First-principles data

Crystal; Symmetry; Case; Method; Remark; Defect formation enthalpy ΔHf [eV]
Ge7Si; Pm; neutral Ge vacancy (site 4 of 7), 32-atom cell, Si-rich; DFT (r2SCAN); -; 2.92
BaPtAuAs2; P4/nmm; neutral Pt-on-As antisite (5-fold site), 30-atom cell, from the pure elements; PET-OMat-S (machine-learned potential); -; 0.86
mercury tin arsenide HgSnAs₂; I-42d, tetragonal; neutral As_Hg, relative to the pure elements, supercell of 32 atoms; r2SCAN+rVV10; doubtful: it includes the strain energy of another functional's geometry; 1.49
Ir₂CaSiGe; P4/nmm, tetragonal; neutral Ge_Si, relative to the pure elements, supercell of 30 atoms; hybrid DFT (HSE06); doubtful: it includes the strain energy of another functional's geometry; 0.73
Zn₃Cd₃STe₅; P1, triclinic; neutral Va_Te (site 5 of 5), relative to the pure elements, supercell of 24 atoms; hybrid DFT (HSE06); doubtful: it includes the strain energy of another functional's geometry; 2.72
Ni6InSb; P-6m2; neutral H interstitial, 24-atom cell, from the pure elements; DFT (r2SCAN); -; -0.25
Ni₃Mg₂Si Laves phase; -; neutral Mg_Ni, relative to the pure elements, supercell of 24 atoms; hybrid DFT (HSE06); doubtful: it includes the strain energy of another functional's geometry; 1.64
intermetallic Mg₂RhAu₄; I4/mmm, tetragonal; neutral Au_Mg, relative to the pure elements, supercell of 28 atoms; PET-OMat-S (machine-learned potential); -; 1.58
Sc₂SbTe; R3m, rhombohedral; neutral Sc_Te, relative to the pure elements, supercell of 28 atoms; DFT (r2SCAN); -; 5.04
lithium rhodium selenide LiRhSe₂; P-3m1, trigonal; neutral Rhᵢ, relative to the pure elements, supercell of 36 atoms; hybrid DFT (HSE06); doubtful: it includes the strain energy of another functional's geometry; 2.24
intermetallic Mo₂Ru₄CuAl; R-3m, rhombohedral; neutral Va_Ru (8-fold site), relative to the pure elements, supercell of 32 atoms; DFT-PBEsol; -; 1.76
Ta3NbP4; Pmm2; neutral P vacancy (site 1 of 4), 32-atom cell, from the pure elements; DFT (r2SCAN); -; 4.47
indium aluminum nitride In₃AlN₄; Amm2, orthorhombic; neutral Va_In (site 2 of 2), relative to the pure elements, supercell of 32 atoms; DFT (r2SCAN); -; 6.04
CuAsSe2; Pnma; neutral Cu-on-As antisite, 32-atom cell, from the pure elements; r2SCAN+D3(BJ); -; 0.24
intermetallic TiFe₄In; F-43m, cubic; neutral Va_Ti, relative to the pure elements, supercell of 24 atoms; DFT (r2SCAN); doubtful; 3.14
Al₂PdPt₂MnTi₂; P-4m2, tetragonal; neutral Pt_Pd, relative to the pure elements, supercell of 32 atoms; hybrid DFT (HSE06); doubtful: it includes the strain energy of another functional's geometry; -0.29
intermetallic Ti₃Co; Cmcm, orthorhombic; neutral Oᵢ, 24-atom supercell, Co-rich conditions; hybrid DFT (HSE06); doubtful: it includes the strain energy of another functional's geometry; -3.67
Sc₅Se₄S; Immm, orthorhombic; neutral Va_Se (site 2 of 2), relative to the pure elements, supercell of 30 atoms; DFT (LDA); doubtful: it includes the strain energy of another functional's geometry; 4.01
Lu₂Si₂O₇; P4₁2₁2, tetragonal; neutral Va_O (site 2 of 4), relative to the pure elements, supercell of 44 atoms; hybrid DFT (HSE06); -; 6.31
barium magnesium germanide BaMgGe; P2₁3, cubic; neutral Va_Ba, relative to the pure elements, supercell of 24 atoms; DFT (r2SCAN); -; 3.58
palladium molybdenum phosphide PdMoP₂; P6₃/mmc, hexagonal; neutral P_Pd, relative to the pure elements, supercell of 32 atoms; SevenNet-0 (machine-learned potential); -; 0.87
LuH₂Br; -; neutral Va_H (10-fold site) in a sheet, relative to the pure elements, supercell of 32 atoms; r2SCAN+rVV10; -; 1.21
La₄SbSe₂S; Imma, orthorhombic; neutral Va_La (next to 2 S, 1 Sb and 3 Se), relative to the pure elements, supercell of 32 atoms; DFT (r2SCAN); -; 2.49
intermetallic Ca₃Ni₆Cu₂Al; C2/m, monoclinic; neutral Va_Cu, relative to the pure elements, supercell of 36 atoms; BEEF-vdW; doubtful: it includes the strain energy of another functional's geometry; 0.85
Sc3Ge2; R-3; neutral Sc interstitial, 30-atom cell, Sc-rich; SevenNet-l3i5 (machine-learned potential); -; 1.34
intermetallic Pd₃Cu₃Sn₂; Pmm2, orthorhombic; neutral Va_Pd (site 2 of 2), relative to the pure elements, supercell of 32 atoms; hybrid DFT (HSE06); doubtful: it includes the strain energy of another functional's geometry; 1.33
intermetallic TiMo₃; Cmmm, orthorhombic; neutral Va_Mo (next to 6 Mo and 2 Ti), 36-atom supercell, Mo-rich conditions; PET-OMAD-S (machine-learned potential); -; 3.26
Al₃In₃P₅As; P1, triclinic; neutral Va_P (site 2 of 5), relative to the pure elements, supercell of 24 atoms; DFT (r2SCAN); -; 3.31
cadmium tin zinc telluride Cd₂SnZn₂Te₅; Cm, monoclinic; neutral Zn_Cd, relative to the pure elements, supercell of 30 atoms; MACE-MPA-0+D3(BJ) (machine-learned potential); -; -0.02
CdMgSTe; I2₁2₁2₁, orthorhombic; neutral Va_S, relative to the pure elements, supercell of 32 atoms; r2SCAN+rVV10; -; 3.58
BaLa3Ag4; P4/mmm; neutral La-on-Ba antisite, 32-atom cell, from the pure elements; BEEF-vdW; doubtful: it includes the strain energy of another functional's geometry; -0.29
PtCu3; Pm-3m; neutral Pt vacancy, 32-atom cell, Cu-rich; DFT (r2SCAN); -; 1.40